Formula	Case	Theory	Remark	Result
gas-phase reaction Ta(O)Et3 → Ta(O)HEt2 + C2H4	-	PBE0-D3(BJ)	not checked against measurements	ΔrH(298 K) 138.2 kJ mol⁻¹; ΔS(298 K, 1 bar) for the reaction 136 J/(mol K)
amorphous 1:2:1 indium-gallium-zinc oxide	O atom (bonded to 2 In and 1 Ga at 1.93 to 2.04 Å), defect-free, quenched sample 3	HSE06 on r²SCAN geometries	such values missed their lab check; a learned potential made the glass; the sign means little, as η is near 1	¹⁷O quadrupole coupling constant (C_Q) 6.31 MHz
oxidation by H₂O₂ in water of the Si–Ge bond in SiGe under native oxide (modeled as a Si(OSiH₃)(GeH₃)₂-GeH₃ cluster)	3 further explicit waters, etchant at 1 mol/L, multistep oxidation	ωB97M-V/C-PCM//B3LYP-D4	this method missed its lab check; ωB97M-V's barriers for Ge and SiGe are far above those from measured etch rates	overall free-energy barrier ΔG‡ (25 °C, largest climb from the reactants or any earlier minimum) 108.2 kJ mol⁻¹; decadic logarithm of the Eyring–Polanyi rate per bond in s⁻¹ at 25 °C with etchant at 1 mol dm⁻³ -6.2
Mg at the Σ17 (410)[001] symmetric tilt grain boundary in fcc Cu	1.26 solute atoms per nm²	RPBE	the same calculation in r2SCAN missed its lab check	ΔE_seg of the lowest-energy segregation site vs. the most stable bulk Cu site (negative = favourable) -0.85 eV
gas-phase reaction MoOF4 + Si(NH2)(OSiH3)3 → MoO(NH2)F3 + SiF(OSiH3)3	second reactant: a molecular model of an amino group on oxide; surface modeled: silicon oxynitride	ωB97X-D3(BJ)	-	ΔS‡ (298 K, 1 bar, singlet path, vs. separated reactants) -229.6 J/(mol K); vibrational zero-point component of Δ‡H on the singlet PES referenced to the separated reactants 11.2 kJ mol⁻¹
the aqueous oxidation of the Ge-H bond of GeF3-H by HO2⁻	3 further explicit waters, etchant at 1 mol/L, multistep oxidation	ωB97M-V/SMD//B3LYP-D4	this method missed its lab check; probably too high, as this functional overestimates saddles with a long O-O bond	Gibbs energy of the fifth transition state relative to the separated reactants (H-O forms, Ge-H breaks and O-O breaks, 25 °C) 34.9 kJ/mol
bare W(110)	reaction HfCl4 → HfCl3* + Cl* at a full inhibitor layer of hexanethiol (bound by HexSH → C6H13S* + ½ H2; 6.1 per nm²), 1.48 nm² cell	rev-vdW-DF2//r²SCAN+rVV10	not checked against measurements; the inhibitors move aside, over an unknown barrier	adsorbed-product state energy with respect to the isolated reactants 1.42 eV
L21 AlHfNi₂	r2SCAN structure	r²SCAN with spin–orbit coupling	-	average Fermi velocity 4.30 ×10⁵ m/s